Simulation summary

Task: estimate the r²SCAN, contact part result for Fe2Ga (I4/mmm) (element: Fe).
Answer: Fermi-contact part of the iron hyperfine field (HFF) 20.2 T

Task: estimate the r²SCAN, contact part result for LaFeGe2O7 (P21/c).
Answer: Fermi-contact part of the iron hyperfine field (HFF) 25.6 T

Task: estimate the r²SCAN, contact part result for Co2Fe4TeSe5 (Pm) (element: Fe).
Answer: Fermi-contact part of the iron hyperfine field (HFF) 18.2 T